We ran r2SCAN+rVV10 on CsMg4SbAs2 [No. 123] and found that its theoretical minimum direct band gap with spin-orbit coupling is 1.22 eV.
We ran r2SCAN+rVV10 on Ca2AgPaS5 [No. 36] and found that its theoretical minimum direct band gap with spin-orbit coupling is 1.44 eV.
When Tl2NiPd3Se6 [P-3m1] is calculated with r²SCAN, the theoretical minimum direct band gap with spin-orbit coupling is 0.26 eV.
We ran r²SCAN on Li2PbO2 [No. 2] and found that its theoretical minimum direct band gap with spin-orbit coupling is 2.28 eV.
We ran r²SCAN on Yb2ScTaO6 [No. 14] and found that its theoretical minimum direct band gap with spin-orbit coupling is 0.15 eV.
When Ti2Rh2SbAs [No. 6] is calculated with r²SCAN, the theoretical minimum direct band gap with spin-orbit coupling is 0.92 eV.
We ran r²SCAN on Li2ThP2 [No. 164] and found that its theoretical minimum direct band gap with spin-orbit coupling is 1.63 eV.
We ran r2SCAN+rVV10 on TeS2 [No. 5] and found that its theoretical minimum direct band gap with spin-orbit coupling is 1.61 eV.
We ran r2SCAN+rVV10 on RbBaTaS4 [No. 62] and found that its theoretical minimum direct band gap with spin-orbit coupling is 2.78 eV.
When SrPbS2 [P4/mmm] is calculated with r2SCAN+rVV10, the theoretical minimum direct band gap with spin-orbit coupling is 0.41 eV.
We ran r2SCAN+rVV10 on Ba5In4Sb6 [No. 59] and found that its theoretical minimum direct band gap with spin-orbit coupling is 0.54 eV.
When Tl6SI4 [No. 128] is calculated with r2SCAN+rVV10, the theoretical minimum direct band gap with spin-orbit coupling is 1.51 eV. As measured, it has a band gap of 2.04 eV.
We ran r²SCAN on KHg(BC3N3)(CN) [P21/c] and found that its theoretical minimum direct band gap with spin-orbit coupling is 4.52 eV.
When HfH2Po [No. 160] is calculated with r²SCAN, the theoretical minimum direct band gap with spin-orbit coupling is 0.45 eV.
We ran r2SCAN+rVV10 on Cs2PbGeBr6 [No. 225] and found that its theoretical minimum direct band gap with spin-orbit coupling is 0.44 eV.
We ran r2SCAN+rVV10 on C10H11BrN3O3Re [P-1] and found that its theoretical minimum direct band gap with spin-orbit coupling is 3.61 eV.
We ran r2SCAN+rVV10 on Sn3Br5F [No. 12] and found that its theoretical minimum direct band gap with spin-orbit coupling is 2.18 eV.
When Tl2GeCl4 [No. 139] is calculated with r2SCAN+rVV10, the theoretical minimum direct band gap with spin-orbit coupling is 1.41 eV.
When RbCuHg2I6 [No. 1] is calculated with r2SCAN+rVV10, the theoretical minimum direct band gap with spin-orbit coupling is 1.24 eV.
When TlSrLaCl6 [No. 163] is calculated with r2SCAN+rVV10, the theoretical minimum direct band gap with spin-orbit coupling is 4.19 eV.
We ran r2SCAN+rVV10 on HgIn2IBr [No. 12] and found that its theoretical minimum direct band gap with spin-orbit coupling is 0.87 eV.
When CsK(OH)I [P21/m] is calculated with r2SCAN+rVV10, the theoretical minimum direct band gap with spin-orbit coupling is 3.86 eV.
When Tl3Ac2SbTe6 [C2/m] is calculated with r2SCAN+rVV10, the theoretical minimum direct band gap with spin-orbit coupling is 1.16 eV.
When C12H14ClN4O7Re [P-1] is calculated with r2SCAN+rVV10, the theoretical minimum direct band gap with spin-orbit coupling is 3.18 eV.
When Rb2Pb3Br8 [No. 12] is calculated with r2SCAN+rVV10, the theoretical minimum direct band gap with spin-orbit coupling is 2.97 eV.
We ran r²SCAN on CaAlSnH [No. 156] and found that its theoretical minimum direct band gap with spin-orbit coupling is 1.34 eV.
We ran r2SCAN+rVV10 on C10H14B2Cl4N2O4Pt [P-1] and found that its theoretical minimum direct band gap with spin-orbit coupling is 2.14 eV.
We ran r2SCAN+rVV10 on KBiTe2 [R-3m] and found that its theoretical minimum direct band gap with spin-orbit coupling is 0.79 eV.
We ran r²SCAN on ZrTi2Pt4Sb4 [No. 121] and found that its theoretical minimum direct band gap with spin-orbit coupling is 1.21 eV.
We ran r²SCAN on LiBaIrF6 [No. 149] and found that its theoretical minimum direct band gap with spin-orbit coupling is 2.70 eV.
We ran r²SCAN on Rb2K3TlF6 [No. 12] and found that its theoretical minimum direct band gap with spin-orbit coupling is 4.28 eV.
When Rb2BaCdSb2 [Pmc21] is calculated with r2SCAN+rVV10, the theoretical minimum direct band gap with spin-orbit coupling is 0.38 eV.